Computed values

GGA-PBEsol run on diamond cubic Si (space group Fd-3m), Cr on Si's site, neutral, 2 unpaired electrons (remark: from a small supercell, whose images affect the defect strongly) finished: d(Cr–Si) for the 4 closest Si atoms = 2.37 Å, Cr–Si bond-stretching stiffness for each of the 4 Si atoms closest to Cr = 7.7 eV/Å²
PBEsol ΔSCF on r2SCAN+rVV10 geometries run on OH-terminated α-quartz SiO2(0001) with 9.7 OH nm⁻² as geminal silanols, surface O atom (bonded to H and Si, and to B of the adsorbate; donating an H bond to O; level with the adsorbate-free surface's top heavy atom) beside intact adsorbed BCl3, adsorption density 0.70 nm⁻² (remark: its lab check passed, but had no case like this) finished: oxygen 1s ionisation energy referred to the adsorbate-free surface's vacuum level after calibration against a single measured line = 539.67 eV, O 1s relative binding energy (substrate line set to zero) = 1.69 eV
r2SCAN+rVV10 run on otherwise uncovered Si0.5Ge0.5(001)-2×1, commensurate with the silicon lattice at −2.0% strain, reaction H* + H* → H2(g) (recombinative desorption) at the two atoms of one dimer (Ge-H and Ge-H), A = 2.36 nm² per surface cell (remark: one random arrangement of the alloy; other bonds change too; the surface rearranged as it relaxed) finished: d(H–H) at the TS (bond formed) = 1.09 Å, TS bond length of the shorter of the two Ge–H bonds that are cleaved = 1.69 Å, TS bond length of the longer of the two Ge–H bonds that are cleaved = 2.00 Å, lower bound on the imaginary vibrational wavenumber of the transition state = 1178 cm^-1
r2SCAN+rVV10//rev-vdW-DF2 run on reaction Ni(CH3NC(CH2)NCH3)(Me-amd)* → Ni(Me-amd)* + CH3NC(CH2)NCH3* on Si-terminated NiSi2(111), Me-amd: N,N'-dimethylacetamidinate (remark: the same calculation in rev-vdW-DF2 missed its lab check) finished: E_TS − E_IS, with the adsorbed reactant as initial state = 0.15 eV
rev-vdW-DF2 on r2SCAN+rVV10 geometries run on single Sn atom on unsupported graphene with one V_C point defect (remark: the same calculation in r2SCAN+rVV10 missed its lab check) finished: binding energy at the most stable site, relative to the free atom (positive = bound) = 4.66 eV, E_TS − E_free atom for penetration through the sheet = -0.08 eV, most favorable site energy, adatom on the perfect sheet as reference = -4.19 eV, energy difference between the penetration transition state and an adatom on the pristine sheet, positive if the transition state is higher = 0.39 eV
ωB97X-D3(BJ) run on gaseous NbO(NH2)3⁺, doublet, cation of: triamidooxoniobium finished: largest N–Nb–O bond angle = 111 degrees
ωB97M-V//PBE0-D3(BJ) run on the gas-phase reaction GeH3(OiPr) → GeH4 + Me2CO (remark: not checked against measurements) finished: enthalpy of reaction at 298 K = 63.1 kJ mol⁻¹, Δ_rG (298 K, 1 bar) = 20 kJ mol⁻¹, Δ_rG (500 K, 1 bar) = -10 kJ mol⁻¹, Δ_rG (700 K, 1 bar) = -39 kJ mol⁻¹
ωB97M-V//ωB97X-D3(BJ) run on gaseous SiF2ClBr, name: bromochlorodifluorosilane finished: Si 3s character of the added electron's orbital in the geometry-optimised anion = 31 %, Br 4p character of the added electron's orbital in the geometry-optimised anion = 22 %, Si 3p character of the added electron's orbital in the geometry-optimised anion = 19 %, Cl 3p character of the added electron's orbital in the geometry-optimised anion = 15 %, F 2p character of the added electron's orbital in the geometry-optimised anion = 4 %, fraction of the relaxed anion's excess-electron orbital outside the occupied free-atom shells = 6 %
r2SCAN meta-GGA run on RhAl (space group Pm-3m), Va_Al (remark: this method missed its lab check on diffusion in compounds) finished: E_f,eff (300 °C, stoichiometric composition) = 0.84 eV
ωB97X-D3(BJ) run on the reactant complex of the gas-phase oxidative addition Rh(acac)(CO) + HI → RhH(acac)I(CO), singlet; acac: acetylacetonate finished: entropy relative to the separated reactants at 298 K and 1 bar = -139.7 J/(mol K), total Hirshfeld charge of the reactant 1 fragment = -0.22 e
LAK on r2SCAN geometries run on amorphous InGaZnO4 of low density (5.53 g/cm³), O atom (bonded to 2 In and 1 Ga; to 2 In, 1 Ga and 1 Zn without the defect; 2.91 Å from the defect) at an O vacancy holding one H (charge -1; as H on metal; the missing O was bonded to 1 Ga and 2 Zn; nearest metals Ga at 1.8 Å, Zn at 2.1 Å, Zn at 2.6 Å, In at 2.9 Å and Ga at 3.1 Å) (remark: such values missed their lab check; a learned potential made the glass; the structure isn't a minimum in HSE06; it may ionize in a larger cell; metals trap two of the electrons, and in HSE06 such forms are almost never as stable as charge +1; includes a lasting rearrangement of the glass) finished: C_Q(¹⁷O) = 4.87 MHz
r2SCAN meta-GGA run on added Cu atom in a-SiCN:H (H content 39 at.%), q = 0, ensemble mean over amorphous models, lowest-energy site in each (remark: this method missed its lab check; the glass is a bond-switching model) finished: first-neighbour distance of the Cu atom = 1.78 Å